Calculated properties

the gas-phase ligand exchange SiH(CH3)2(N(CH3)2) + BH3 → SiH2(CH3)(N(CH3)2) + BH2CH3
functional: r²SCAN-D4//ωB97X-D3(BJ)
remark: not checked against measurements
298 K reaction enthalpy: -11.4 kJ/mol

vapor-phase oxidative addition (OA) step IrH(CO)3 + Si2H6 → IrH(SiH3)2(CO)3
functional: CCSD(T)//ωB97X-D3(BJ)
remark: the same calculation in ωB97M-V missed its lab check on transition metals' reaction enthalpies
298 K reaction enthalpy: -156.3 kJ/mol

gas-phase ligand-exchange reaction SiHCl3 + SiH4 → SiH2Cl2 + SiH3Cl
functional: r²SCAN-D4//ωB97X-D3(BJ)
remark: not checked against measurements
298 K reaction enthalpy: 9.3 kJ/mol

gas-phase ligand-exchange reaction GaH(C2H5)2 + BH3 → GaH2(C2H5) + BH2CH2CH3
functional: CCSD(T)//ωB97X-D3(BJ)
remark: not checked against measurements
298 K reaction enthalpy: -20.9 kJ/mol

gas-phase ligand-exchange reaction NiHCl + SiH4 → NiH2 + SiH3Cl
functional: PBE0-D3(BJ)//ωB97X-D3(BJ)
remark: not checked against measurements; a ground state's spin is unsure
298 K reaction enthalpy: 63.5 kJ/mol

gas-phase ligand-exchange reaction TaH3F2 + SiH4 → TaH4F + SiH3F
functional: r²SCAN-D4//ωB97X-D3(BJ)
remark: not checked against measurements
298 K reaction enthalpy: 118.7 kJ/mol

gas-phase ligand-exchange reaction TiF4 + Ga(CH3)3 → Ti(CH3)F3 + Ga(CH3)2F
functional: PBE0-D3(BJ)//ωB97X-D3(BJ)
remark: not checked against measurements
298 K reaction enthalpy: 57.7 kJ/mol

gas-phase ligand-exchange reaction CrO2Cl2 + SiH(CH3)3 → CrH(O)2Cl + SiCl(CH3)3
functional: PW6B95-D3(BJ)//ωB97X-D3(BJ)
remark: not checked against measurements; a species has a lower, rearranged form
298 K reaction enthalpy: -24.1 kJ/mol